At the PBEsol+D3(BJ) level, CuPt-ordered In$_{0.5}$Al$_{0.5}$P (at 6 GPa) shows a calculated minimum direct energy gap of 2.160 eV. In experiments on In0.5Al0.5P (alloy, F-43m), the smallest direct gap is 2.61 eV (film, 6e+17 carriers per cm³, p-type cladding layer in laser structure, photoreflectance).

At the hybrid DFT (HSE06) level, MgCd$_{5}$Te$_{6}$ (R3) shows a calculated bandgap of 1.83 eV.

According to DFT-PBEsol, SrTeSO$_{6}$ (R3) has an electron band mass of 1.13 mₑ.

According to DFT-PBEsol, Sb$_{2}$Te$_{2}$SeS (P$\bar{1}$) has a cell volume per atom of 28.7 Å3/atom.